Calculated properties

Compound & Symmetry & Functional & Result \\
\hline
LaPdPt2Si2 & P-3m1 & r²SCAN & lanthanum 5d density of states at the Fermi energy per eV per lanthanum atom 0.54; lanthanum 4f density of states at the Fermi energy per eV per lanthanum atom 0.050; palladium 4d density of states at the Fermi energy per eV per palladium atom 0.28; platinum 5d density of states at the Fermi energy per eV per platinum atom 0.28; silicon 3p density of states at the Fermi energy per eV per silicon atom 0.28 \\
BaSrPd₂In₂ & P-3m1 & r²SCAN & barium 5d density of states at the Fermi energy per eV per barium atom 0.59; strontium 4d density of states at the Fermi energy per eV per strontium atom 0.44; palladium 4d density of states at the Fermi energy per eV per palladium atom 0.18; indium 5s density of states at the Fermi energy per eV per indium atom 0.052; indium 5p density of states at the Fermi energy per eV per indium atom 0.89 \\
La₃Ru₄Ga₄ & I-43m & r²SCAN & lanthanum 5d density of states at the Fermi energy per eV per lanthanum atom 0.76; lanthanum 4f density of states at the Fermi energy per eV per lanthanum atom 0.11; ruthenium 4d density of states at the Fermi energy per eV per ruthenium atom 0.70; gallium 4s density of states at the Fermi energy per eV per gallium atom 0.039; gallium 4p density of states at the Fermi energy per eV per gallium atom 0.43 \\
Ca₃InAs₂N & Immm & r²SCAN & calcium 3d density of states at the Fermi energy per eV per calcium atom 0.001; indium 5s density of states at the Fermi energy per eV per indium atom 0.00; indium 5p density of states at the Fermi energy per eV per indium atom 0.00; arsenic 4s density of states at the Fermi energy per eV per arsenic atom 0.00; arsenic 4p density of states at the Fermi energy per eV per arsenic atom 0.013; nitrogen 2p density of states at the Fermi energy per eV per nitrogen atom 0.005 \\
YSc₄Mg₂ & Cmmm & r²SCAN & yttrium 4d density of states at the Fermi energy per eV per yttrium atom 0.87; scandium 3d density of states at the Fermi energy per eV per scandium atom 0.92 \\
Y₂NiIr₄Si₃ & P-4m2 & r²SCAN & yttrium 4d density of states at the Fermi energy per eV per yttrium atom 0.51; nickel 3d density of states at the Fermi energy per eV per nickel atom 0.91; iridium 5d density of states at the Fermi energy per eV per iridium atom 0.35; silicon 3p density of states at the Fermi energy per eV per silicon atom 0.28 \\
LaEu₂PdPt₂Pb₃ & Amm2 & r²SCAN & lanthanum 5d density of states at the Fermi energy per eV per lanthanum atom 0.71; lanthanum 4f density of states at the Fermi energy per eV per lanthanum atom 0.085; europium 5d density of states at the Fermi energy per eV per europium atom 0.53; europium 4f density of states at the Fermi energy per eV per europium atom 1.41; palladium 4d density of states at the Fermi energy per eV per palladium atom 0.27; platinum 5d density of states at the Fermi energy per eV per platinum atom 0.22 \\
YVSb₃ & Pbcm & r²SCAN & yttrium 4d density of states at the Fermi energy per eV per yttrium atom 0.20; vanadium 3d density of states at the Fermi energy per eV per vanadium atom 0.73; antimony 5s density of states at the Fermi energy per eV per antimony atom 0.024; antimony 5p density of states at the Fermi energy per eV per antimony atom 0.22 \\
Ta₃Nb₄Ru & P4/mmm & r²SCAN & tantalum 5d density of states at the Fermi energy per eV per tantalum atom 0.83; niobium 4d density of states at the Fermi energy per eV per niobium atom 0.82; ruthenium 4d density of states at the Fermi energy per eV per ruthenium atom 0.47 \\
Ag2Au2In & C2/c & r²SCAN & silver 4d density of states at the Fermi energy per eV per silver atom 0.051; gold 5d density of states at the Fermi energy per eV per gold atom 0.077; indium 5s density of states at the Fermi energy per eV per indium atom 0.13; indium 5p density of states at the Fermi energy per eV per indium atom 0.46 \\
Fe₅RuIr₆ & Immm & r²SCAN & iron 3d density of states at the Fermi energy per eV per iron atom 0.44; ruthenium 4d density of states at the Fermi energy per eV per ruthenium atom 1.05; iridium 5d density of states at the Fermi energy per eV per iridium atom 0.63 \\
Nb₅GeB₂ & I4/mcm & r²SCAN & niobium 4d density of states at the Fermi energy per eV per niobium atom 0.50; germanium 4s density of states at the Fermi energy per eV per germanium atom 0.012; germanium 4p density of states at the Fermi energy per eV per germanium atom 0.051; boron 2p density of states at the Fermi energy per eV per boron atom 0.096 \\
YZr2 & Cmcm & r²SCAN & yttrium 4d density of states at the Fermi energy per eV per yttrium atom 0.92; zirconium 4d density of states at the Fermi energy per eV per zirconium atom 0.68 \\
YZnAl & C2/m & r²SCAN & yttrium 4d density of states at the Fermi energy per eV per yttrium atom 0.86; zinc 3d density of states at the Fermi energy per eV per zinc atom 0.013; aluminum 3p density of states at the Fermi energy per eV per aluminum atom 0.26 \\
Y₂Ru₂Sn₂C & C2/m & r²SCAN & yttrium 4d density of states at the Fermi energy per eV per yttrium atom 0.71; ruthenium 4d density of states at the Fermi energy per eV per ruthenium atom 0.66; tin 5s density of states at the Fermi energy per eV per tin atom 0.029; tin 5p density of states at the Fermi energy per eV per tin atom 0.24; carbon 2p density of states at the Fermi energy per eV per carbon atom 0.15 \\
Sc3IrIn2Al3 & P-62m & r²SCAN & scandium 3d density of states at the Fermi energy per eV per scandium atom 0.42; iridium 5d density of states at the Fermi energy per eV per iridium atom 0.16; indium 5s density of states at the Fermi energy per eV per indium atom 0.008; indium 5p density of states at the Fermi energy per eV per indium atom 0.23; aluminum 3p density of states at the Fermi energy per eV per aluminum atom 0.18 \\